Computed values

| formula | space group | case | theory | remark | result | experiment |
|---|---|---|---|---|---|---|
| FeNi3AgAl3 | P4mm | - | DFT (PBE) | - | formation energy -0.39 eV per atom | - |
| hexagonal GaN | - | +2% uniaxial strain along [0001] | DFT (PBEsol) | - | energy relative to the unstrained cell 4.765 meV/atom; uniaxial stress, positive in tension 6.907 GPa | - |
| ordered Ta0.5Nb0.5C | P4/mmm | +1.5% biaxial strain in the (110) plane | WC | - | density of states within about 0.2 eV of the Fermi level 0.340 states/eV per atom; mean Fermi velocity 8.499 10⁵ m/s | - |
| PbBr2 | P4_2/mnm | +1% biaxial strain in the (001) plane | DFT (PBE) | - | hole mass (harmonic mean over directions) 0.829 m_e | - |
| ThCu2Sn2 | P4/nmm | - | optB86b-vdW | - | theoretical band gap 0.00 eV | - |
| Cd2SSe | P-4m2 | - | Stillinger-Weber (force field) | without LO-TO splitting | highest zone-center phonon frequency 368 cm⁻¹ | - |
| Sr2SeSO2 | Cc | +3% biaxial strain in the (001) plane, other dimensions held | DFT (PBEsol) | - | mean electron effective mass 0.79 electron masses | - |
| KNiP3O9 | R3 | - | DFT (PBE) | - | lattice constant a 10.20 Å; lattice constant c 7.085 Å; density 2.611 g/cm³; mean distance to the nearest neighbour 1.659 Å; shortest distance from P to its first shell of neighbours 1.501 Å; longest distance from P to its first shell of neighbours 1.636 Å | a = 10.09, c = 6.975 Å |
| SbNbS4 | P-6m2 | - | rev-vdW-DF2 | - | density of states within about 0.2 eV of the Fermi level 0.670 states/eV per atom | - |
| SnCuO2 | P4/nmm | - | PBEsol+D3(BJ) | - | theoretical band gap 0.00 eV | - |
| L12 ScGa3 | Pm-3m | on the lattice of ScAl3 | vdW-DF-cx | - | elastic constant C44 37.54 GPa; Poisson's ratio (Hill average) 0.279; longitudinal speed of sound in a polycrystal 4.528 km/s; transverse speed of sound in a polycrystal 2.506 km/s; elastic Debye temperature 321.8 K | - |
| Na3AuCl4 | I4/mmm | - | DFT (PBE) | doubtful: the gap is so narrow that the bands may be inverted | hole mass (harmonic mean over directions) 0.603 m_e | - |